Calculated properties

formula; symmetry; theory; remark; mixing enthalpy with respect to Pm3̄m YAl₃ and Pm3̄m YIn₃ [meV atom⁻¹]
YAlIn₂; P4/mmm, #123; PBEsol; doubtful: it includes the strain energy of another functional's geometry; 38.28